Computed values

Within PBEsol on HSE06 geometries, the F–Sc complex (F_i–Sc_Si) in 4H-carborundum (P6_3mc, no. 186) (4H polytype, charge -1, spin 1/2, on the quasi-cubic site of Si, about C1 symmetry, nucleus: F with 3 Si at 1.88 to 2.14 Å and 1 Sc at 2.11 Å, part of the defect, 2.21 Å from the atom with the most spin) (remark: this charge is never the stable one; in a test radical the isotropic part was over 25% off the all-electron value) is found to have a ¹⁹F isotropic hfc constant of 16.2 MHz and an axial component b of the fluorine-19 hyperfine interaction (A∥ = a_iso + 2b) of 37.8 MHz.

The La–F complex (La_Hf–F_O) in hafnium zirconate (Pc, no. 7) (polar orthorhombic phase, Hf and Zr in alternate (001) planes, charge +1, spin 1/2, on the O site with 1 Hf and 2 Zr at a mean 2.11 Å, about C1 symmetry, nucleus: F with 2 Zr at 2.12 to 2.21 Å and 1 La at 2.45 Å, part of the defect, 3.41 Å from the atom with the most spin) was studied in r²SCAN on HSE06 geometries (remark: a lower, rearranged state exists; in a test radical the isotropic part was over 25% off the all-electron value), where its ¹⁹F isotropic hfc constant equals 0.29 MHz and its axial component b of the fluorine-19 hyperfine interaction (A∥ = a_iso + 2b) equals 1.27 MHz.

Within r²SCAN on HSE06 geometries, Nb on Zr's site next to interstitial F in monoclinic ZrO2 (P21/c) (charge +1, spin 1/2, about C1 symmetry, nucleus: F with 2 O at 2.11 to 2.36 Å and 3 Zr at 2.25 to 2.44 Å, part of the defect, 2.11 Å from the atom with the most spin) (remark: a lower, rearranged state exists; in a test radical the isotropic part was over 25% off the all-electron value) is found to have a ¹⁹F isotropic hfc constant of 322 MHz and an axial component b of the fluorine-19 hyperfine interaction (A∥ = a_iso + 2b) of 183 MHz.

Within r²SCAN on HSE06 geometries, F on O's site next to Mg on Al's site in θ-Al2O3 (C2/m) (charge +1, spin 1/2, on the O site with 3 Al at a mean 1.83 Å and the Al site with 6 O at a mean 1.93 Å, about C1 symmetry, nucleus: F with 2 Al at 1.78 to 2.09 Å and 1 Mg at 2.13 Å, part of the defect, 3.11 Å from the atom with the most spin) (remark: HSE06, which gave the structure, may spread the hole too far; in a test radical the isotropic part was over 25% off the all-electron value) is found to have a ¹⁹F isotropic hfc constant of -3.26 MHz and an axial component b of the fluorine-19 hyperfine interaction (A∥ = a_iso + 2b) of 0.93 MHz.

Within PBEsol on HSE06 geometries, the P–F complex (P_Si–F_O) in zircon (ZrSiO4) (charge +1, spin 1/2, about Cs symmetry, nucleus: F with 2 Zr at 2.09 to 2.23 Å and 1 O at 2.40 Å, part of the defect, 2.65 Å from the atom with the most spin) (remark: this charge is never the stable one; in a test radical the isotropic part was over 25% off the all-electron value) is found to have a ¹⁹F isotropic hfc constant of 1.18 MHz and an axial component b of the fluorine-19 hyperfine interaction (A∥ = a_iso + 2b) of 2.86 MHz.

Within r²SCAN on HSE06 geometries, the vacancy–F complex (V_O–F_O) in hafnium(IV) silicate (I4_1/amd, no. 141) (charge 0, spin 1/2, about Cs symmetry, nucleus: F with 2 Hf at 2.06 to 2.27 Å and 1 Si at 2.35 Å, part of the defect, 2.35 Å from the atom with the most spin) (remark: this charge is never the stable one; in a test radical the isotropic part was over 25% off the all-electron value) is found to have a ¹⁹F isotropic hfc constant of 536 MHz and an axial component b of the fluorine-19 hyperfine interaction (A∥ = a_iso + 2b) of 53.1 MHz.

F on O's site next to Y on Ge's site in alpha-quartz GeO2 (P3121) (charge +1, spin 1/2, about C1 symmetry, nucleus: F with 1 Ge at 1.82 Å and 1 Y at 2.19 Å, part of the defect, 2.94 Å from the atom with the most spin) was studied in PBEsol on HSE06 geometries (remark: in a test radical the isotropic part was over 25% off the all-electron value), where its ¹⁹F isotropic hfc constant equals -5.03 MHz and its axial component b of the fluorine-19 hyperfine interaction (A∥ = a_iso + 2b) equals 1.93 MHz.